Computed values

GGA-PBEsol gives the (110) surface of ScAu [Pm-3m] (4.7 Å film) a surface energy of 1.27 J/m².
GGA-PBEsol gives Sr3RuC4 (010) [C2/m] (t_film = 7.5 Å) a surface energy of 1.07 J/m².
GGA-PBEsol predicts that BaCuZn2 (11-20) [R-3m] (t_film = 6.4 Å) has a surface energy of 0.83 J/m².
PET-OMat-S (machine-learned potential) predicts that the (001) surface of Y2InN [Cmcm] (7.2 Å film) has a surface energy of 0.85 J/m².
As measured, ZnSe (F-43m) has a surface energy of 0.6 J/m² ((110) face, fracture energy, fracture experiments). GGA-PBEsol predicts that the (110) surface of ZnSe [P42/mnm] (12.1 Å film) (remark: doubtful: the cell's symmetry or starting geometry may have kept it from a lower structure) has a surface energy of 1.22 J/m².
DFT-LDA predicts that MgC2 (100) [P42/mnm] (t_film = 3.9 Å) (remark: doubtful: it includes the strain energy of another functional's geometry) has a surface energy of 1.30 J/m².
GGA-PBEsol gives Pt4B (0001) [R-3m] (t_film = 10.5 Å) a surface energy of 1.48 J/m².
GGA-PBEsol gives the (0001) surface of SnTe2 [P-3m1] (5.7 Å film) a surface energy of 0.22 J/m².
EAM (force field) predicts that Ti3AuAl2 (100) [Cmmm] (t_film = 5.8 Å) has a surface energy of 1.11 J/m².
As measured, ZrO2 (monoclinic, P21/c) has a mean surface energy of 2.9 J/m² (surface enthalpy, hydrated surface, averaged over facets, calorimetry on nanoparticles). HSE predicts that the (001) surface of ZrO2 [C2/m] (13.0 Å film) has a surface energy of 1.28 J/m².
r2SCAN+rVV10+SOC predicts that HfZr2Ru3 (10-10) [P-3m1] (t_film = 11.8 Å) (remark: doubtful: it includes the strain energy of another functional's geometry) has a surface energy of 2.85 J/m².
GGA-PBEsol predicts that HgZn4STe4 (100) [Imm2] (t_film = 6.4 Å) has a surface energy of 0.33 J/m².
r²SCAN predicts that Li4OBr2 (100) [I4/mmm] (t_film = 5.8 Å) has a surface energy of 0.43 J/m².
r²SCAN predicts that Y5RhPd4 (101) [P4/mmm] (t_film = 13.5 Å) has a surface energy of 1.45 J/m².
WC gives BaTeS3 (001) [Pnma] (t_film = 16.5 Å) (remark: doubtful: it includes the strain energy of another functional's geometry) a surface energy of 0.33 J/m².
MACE-MPA-0 (machine-learned potential) gives Ga4BNP4 (010) [Cm] (t_film = 7.2 Å) a surface energy of 0.53 J/m².